Calculated properties

| Crystal | Space group | Case | Functional | Remark | Result |
|---|---|---|---|---|---|
| amorphous phase of In-Ga-Zn-O with 2:1:2 cation stoichiometry | - | O atom (bonded to 3 In and 1 Ga; 2.98 Å from the defect) at an O vacancy holding one H (charge -1; as H on metal; the missing O was bonded to 3 In and 1 Zn; nearest metals In at 1.8 Å, In at 2.2 Å, Zn at 2.2 Å, In at 2.3 Å and Zn at 3.7 Å) | r2SCAN | such values missed their lab check; a learned potential made the glass; it may ionize in a larger cell; metals trap two of the electrons, and in HSE06 such forms are almost never as stable as charge +1 | quadrupole coupling C_Q of ¹⁷O -4.20 MHz; field-gradient asymmetry η 0.57 |
| bare TiO2 rutile (110) surface | - | surface O atom (bonded to H and 2 Ti; level with the adsorbate-free surface's top heavy atom) beside the adsorbed product of the step H2 → H* + H* (H2 dissociates at a bond to H), surface coverage 0.87 nm⁻² | PBEsol ΔSCF on r²SCAN+rVV10 geometries | the product may have lower forms | core-level O 1s binding energy (from the vacuum level of the adsorbate-free surface, calibrated to one measured line) 537.16 eV; core-level O 1s binding-energy shift (relative to the substrate's own line) 1.04 eV |
| low-cristobalite SiO2(101) (single-silanol coverage: 4.9 nm⁻²) | - | band of the O-H stretch of OH bonded to Hf (the 2nd highest in wavenumber of 3 such; one mode per cell) at the reacting site before the step Hf-O-H* + Hf(NMe2)4 → Hf-O-Hf(NMe2)3* + HNMe2 (earlier: HfCl4 binds at O-H and loses Cl as HCl, then H2O replaces the grafted group's Cl with OH, releasing HCl (three times)), cell covering 1.6 square nanometres | r²SCAN+rVV10 | such values missed their lab check in r2SCAN+rVV10 | harmonic wavenumber 3852 cm-1; anharmonic wavenumber (Morse estimate) 3667 cm-1; harmonic wavenumber with D in place of H 2806 cm-1 |
| ditantalum silicide (Ta2Si) | I4/mcm | freestanding (110) thin film (t = 1.6 nm), 15 atomic layers thick, terminated on each side by Ta 0.75 Å above the next Si plane before relaxation, current in the [1-1-1] direction at 300 K | PBEsol on rescaled r²SCAN geometries | not checked against measurements | ballistic conductance per width 11.0 G₀/nm; ballistic conductance per cross-sectional area 0.536 ×10¹⁵ S/m²; ratio to the bulk's ballistic conductance per area 1.21; ratio to the bulk's conductivity (at the same constant relaxation time) 0.989 |
| bare SnO2 rutile (110) surface | - | surface Sn atom (bonded to 5 O, and to O of the adsorbate; 1.4 Å below the adsorbate-free surface's top heavy atom; one of 2 alike) beside reacted acetylacetone (enol) (split into C5H7O2 (on Sn) and H (on O)), surface coverage 0.78 nm⁻² | HSE06 ΔSCF on r²SCAN+rVV10 geometries | its lab check passed, but had no case like this; its calibration, in a metal, may not carry over; other products may be lower | core-level Sn 3d5/2 binding energy (from the vacuum level of the adsorbate-free surface, calibrated to one measured line) 493.40 eV |
| ruthenium aluminide (RuAl) | Pm-3m | Ir_Ru center, rich limits from the elemental reference phases or the onset of spontaneous vacancy formation, neglecting secondary compound phases | RPBE on r²SCAN geometries | not checked against measurements | solution energy (Ru-rich, Ir from bulk Ir) -0.82 eV; solution energy (Al-rich, Ir from bulk Ir) -2.09 eV |
| interstitial metal atom, Hf, in a-SiN:H with hydrogen concentration of 20 at.% | - | charge q = +3, EF − E_VBM = Eg/2, mean of the per-cell minimum-energy sites | r2SCAN | not checked against measurements; the glass is a bond-switching model; the guest binds to a flaw of the glass in some cells | solution energy (against bulk Hf) 2.92 eV; solution energy (against a free Hf atom) -3.45 eV |
| non-crystalline In-Zn oxide of metal composition In:Zn = 1:3 | - | Zn atom (bonded to 4 O; 2.80 Å from the defect) at an O vacancy holding one H (charge -1; as H on metal; the missing O was bonded to 1 In and 3 Zn; nearest metals Zn at 1.3 Å, In at 2.0 Å, Zn at 2.1 Å, Zn at 2.3 Å and Zn at 3.1 Å) | HSE06 on r²SCAN geometries | such values missed their lab check; a learned potential made the glass; it may ionize in a larger cell; metals trap two of the electrons, and in HSE06 such forms are almost never as stable as charge +1 | quadrupole coupling C_Q of ⁶⁷Zn 30.7 MHz |
| gas-phase ligand exchange NbCp(CO)4 + Al(CH3)3 → Nb(CH3)(CO)4 + Al(CH3)2Cp | - | - | r²SCAN-D4//ωB97X-D3(BJ) | not checked against measurements | reaction enthalpy at 298 K 231.5 kJ/mol |
| Ir(CH2CHCH2)(CO)3 on the (211) surface of iridium precovered with 7.7 NH species per nm² | - | 1.82 nm² of surface per periodic cell | rev-vdW-DF2 | this method missed its lab check on clean surfaces; an adsorbed state may be short-lived; it may split as it lands | adsorption energy (negative if bound) -3.08 eV; change in adsorption energy from the clean surface (positive if weaker) 0.89 eV |
| bare RuO2(110) | - | reaction MeOH → OMe* + H* (dissociative adsorption), 1.18 nm² cell | r²SCAN+rVV10 | r2SCAN+rVV10's magnetism here may be an artefact | H-O distance at the transition state (a bond that the reaction breaks) 1.19 Å; lower bound on the transition state's imaginary frequency 1009 cm-1 |
| O vacancy with added H and F near the interface of monoclinic HfO2(001) on amorphous SiO2 | - | distance to interface 1 = 0.7 Å, in m-HfO2 | TASK | one site in one model; a metastable level in HSE06; the same calculation in HSE06 missed its lab check | transition level above valence band of monoclinic HfO2 (+2/+1) 4.60 eV; transition level above valence band of monoclinic HfO2 (+1/0) 1.24 eV |
| W thermal ALD on W(110) with WO2Cl2 as the precursor and NH3 as the co-reactant | - | doses: 10 Pa for 2 s then 100 Pa for 10 s, with 5 s purges | a mean-field microkinetic model on optB88-vdW//rev-vdW-DF2 (worse than guessing on published processes) | this model missed its lab check; saturation is unsure, as dense layers rebuild the surface; no growth of W, with solid W2N favoured; that may be false, as this functional puts deposition too far uphill | net W growth per cycle (100 °C) 0.00 atoms/nm²; net W growth per cycle (200 °C) 0.00 atoms/nm² |
| bare wz-ZnO(10-10) slab | - | etch step *OH + *OH → *O + H2O(g) (H2O forming from OH and a neighbouring OH; once the site has reacted with 2 HF), computational cell spanning 1.34 nm² in the surface plane | HSE06-D3(BJ)//r²SCAN+rVV10 | not checked against measurements; a better way to the gas may need less; includes a rearrangement after desorption | desorption energy of the gaseous product 1.73 eV |
| alpha-quartz germanium dioxide | - | Zn diffusing interstitially, path: the lowest for long-range travel along one line, charge +2 | r2SCAN | a rival form or path lies close; not checked against measurements | migration barrier at a hydrostatic volume change of -1.5% 0.183 eV; migration barrier at a hydrostatic volume change of +1.5% 0.193 eV; migration barrier at -2% biaxial strain in the (001) plane 0.194 eV; migration barrier at +2% biaxial strain in the (001) plane 0.177 eV; migration barrier at -1% strain under uniaxial stress along [100] in the most favourable orientation 0.168 eV; migration barrier at +1% strain under uniaxial stress along [100] in the most favourable orientation 0.185 eV |
| gaseous La(OEt)3 | - | name: triethoxolanthanum | binary-encounter-Bethe (BEB) theory on Hartree-Fock orbitals with an ωB97M-V threshold | not checked against measurements | total electron-impact ionization cross section at 70 eV 26.4 Å²; total electron-impact ionization cross section at 100 eV 26.1 Å²; total electron-impact ionization cross section at 200 eV 21.2 Å²; total electron-impact ionization cross section at 500 eV 12.6 Å²; total electron-impact ionization cross section at 1000 eV 7.70 Å² |